Simulation summary

## a-InGaZnO₄ obtained at a quenching rate of 270 K ps⁻¹, O atom (bonded to 2 In and 1 Zn; 3.11 Å from the defect) at an O vacancy holding one H (charge +1; as H on metal; the missing O was bonded to 2 In and 1 Zn; nearest metals Zn at 1.9 Å, In at 2.1 Å, In at 2.3 Å, Ga at 3.2 Å and Ga at 3.3 Å)
DFT (r2SCAN) results
remark: such values missed their lab check; a learned potential made the glass
nuclear quadrupole coupling constant C_Q of ¹⁷O: 5.91 MHz
EFG tensor asymmetry: 0.61